Computed values

monoclinic HfO2 [P21/c], C on O's site next to interstitial Cu, charge 0, spin 1/2, on the O site with 4 Hf at a mean 2.20 Å, about C1 symmetry, nucleus: Hf with 6 O at 2.04 to 2.25 Å and 1 C at 2.33 Å, 2.33 Å from the atom with the most spin; HSE06 (remark: hardly checked against measurements for such a metal; the isotropic part lacks core polarization); ¹⁷⁷Hf A-tensor eigenvalue of smallest magnitude 79.8 MHz; principal component of A(¹⁷⁷Hf) with the second-largest magnitude 80.5 MHz; ¹⁷⁷Hf principal hyperfine coupling constant (largest in magnitude) 121 MHz
ordered Hf₀.₅Zr₀.₅O₂ [Pc], Hf vacancy next to W at the Hf position (V(Hf)–W(Hf)), polar orthorhombic phase, Hf and Zr in alternate (001) planes, charge -1, spin 1/2, about C1 symmetry, nucleus: Hf with 7 O at 2.02 to 2.26 Å, 2.12 Å from the atom with the most spin; HSE06 (remark: this charge is never the stable one; the isotropic part lacks core polarization); ¹⁷⁷Hf A-tensor eigenvalue of smallest magnitude -19.7 MHz; principal component of A(¹⁷⁷Hf) with the second-largest magnitude -21.7 MHz; ¹⁷⁷Hf principal hyperfine coupling constant (largest in magnitude) -22.4 MHz